Simulation summary

Calculations on the reactant complex of the gas-phase oxidative addition RhCp + CH3OH → RhH(CH3O)Cp (triplet) with ωB97X-D3(BJ) yield an O-H bond length (bond that breaks during the reaction) of 0.96 Å, an O–H Mayer BO (bond cleaved in the reaction) of 0.96, a rhodium–oxygen distance for the bond that the reaction forms of 2.24 Å, a Mayer bond index of the Rh-O bond that the reaction creates of 0.20, a rhodium–hydrogen distance for the bond that the reaction forms of 2.76 Å and a Mayer bond index of the Rh-H bond that the reaction creates of 0.00.

Calculations on the gas-phase abstraction Si(CH3)3(N(CH3)2) + OH → Si(CH3)3(N(CH2)(CH3)) + H2O with ωB97X-D3(BJ) yield a new O–H bond length in the second product of 0.96 Å, a MBO of the newly formed O–H bond in product 2 of 1.00 and a Hirshfeld (stockholder) charge on the second product's O atom of -0.33 e.

Calculations on the transition state of the gas-phase oxidative addition Ru(C6H6) + H2O → RuH(C6H6)(OH) (singlet path) with ωB97X-D3(BJ) yield an O-H distance (breaking bond) of 1.24 Å, an O-H Mayer bond order (breaking bond) of 0.45, an incipient Ru–O bond distance of 2.11 Å, a Mayer bond order between the bond-forming Ru and O atoms of 0.43, an incipient Ru–H bond distance of 1.68 Å and a Mayer bond order between the bond-forming Ru and H atoms of 0.55.

With ωB97X-D3(BJ), we obtain for the transition state of the gas-phase oxidative addition RhCp + H2O → RhHCp(OH) (triplet path) an O-H distance (breaking bond) of 1.48 Å, an O-H Mayer bond order (breaking bond) of 0.34, an incipient Rh–O bond distance of 2.03 Å, a Mayer bond order between the bond-forming Rh and O atoms of 0.60, an incipient Rh–H bond distance of 1.58 Å and a Mayer bond order between the bond-forming Rh and H atoms of 0.63.